Calculated properties

Q: What does DFT (PBEsol) give for the band of the umbrella of SiH3 bonded to Si (one mode per cell) at the reacting site before the step Si2H5* → SiH* + SiH4(g) (at two bonded surface atoms (Si-Si2H5 and Si-H)) on otherwise H-covered Si(110) (1.3 nm² cell) (remark: not checked against measurements)?
A: The infrared intensity (per cell, field normal to the surface) is 51 km/mol.